Computed values

Cd1 O1 Sr1 Te1 (space group P63mc, No. 186) / r²SCAN+D3(BJ)-ATM (remark: without LO-TO splitting) / highest zone-center phonon frequency: 519 cm-1
Mg3Cu4S5Se2 (space group R3m) / GGA-PBEsol (remark: without LO-TO splitting) / highest zone-center phonon frequency: 372 cm-1
Pb3ZnS4 (space group P4/mmm) / r²SCAN (remark: without LO-TO splitting) / highest zone-center phonon frequency: 325 cm-1
Cu1 Fe2 Ni3 (space group P4/mmm, No. 123) / GGA-PBEsol (remark: without LO-TO splitting) / highest zone-center phonon frequency: 298 cm-1